- amorphous InGaZnO4 (cooled at 270 K/ps), In atom (bonded to 6 O; 2.74 Å from the defect) at interstitial H (charge +1; as a hydroxyl; nearest metals Ga at 2.4 Å, Zn at 2.6 Å, Ga at 2.6 Å, In at 2.7 Å and In at 2.7 Å): HSE06 on r2SCAN geometries (remark: such values missed their lab check, which had only other elements; a learned potential made the glass) ¹¹⁵In NQCC (C_Q) -157 MHz
- In2O3 in the amorphous phase, In atom (bonded to 5 O; to 6 O without the defect; 2.47 Å from the defect) at an O vacancy holding one H (charge -1; as H on metal; the missing O was bonded to 3 In; nearest metals In at 2.1 Å, In at 2.4 Å, In at 2.5 Å, In at 3.2 Å and In at 3.6 Å): LAK on r2SCAN geometries (remark: such values missed their lab check, which had only other elements; a learned potential made the glass; it may ionize in a larger cell; metals trap two of the electrons, and in HSE06 such forms are almost never as stable as charge +1; includes a lasting rearrangement of the glass; the sign means little, as η is near 1) ¹¹⁵In NQCC (C_Q) -231 MHz